First-principles data

S at the coincidence interface of Ru(0001) with Ta-terminated WC-type TaN(0001), most stable site, one solute atom per 1.01 nm², matched at 16:13 surface cells, rotated by 13.9°, TaN strained by 2.2% and 2.2% by r2SCAN meta-GGA (remark: an idealized interface, with no sites tried inside the TaN) → shortest S-Ru distance from the solute 2.30 Å, shortest S-Ta distance from the solute 2.52 Å, Bader charge of the S solute -0.74 e, Voronoi volume of the S solute 13.3 Å³